First-principles data

* Hf2GaGe3 (Amm2): DFT-r2SCAN colour CIELAB (L*) 79, colour CIELAB (a*) -1, colour CIELAB (b*) 1, colour CIELAB (C*) 1
* VMo2Al (No. 40): DFT-r2SCAN colour CIELAB (L*) 81, colour CIELAB (a*) 0.00, colour CIELAB (b*) -1, colour CIELAB (C*) 1
* BaMg2Ag2In2 (R-3m): DFT-r2SCAN colour CIELAB (L*) 75, colour CIELAB (a*) -1, colour CIELAB (b*) -4, colour CIELAB (C*) 4
* Ba4PdCu3 (Pmm2): DFT-r2SCAN colour CIELAB (L*) 74, colour CIELAB (a*) 3, colour CIELAB (b*) 4, colour CIELAB (C*) 5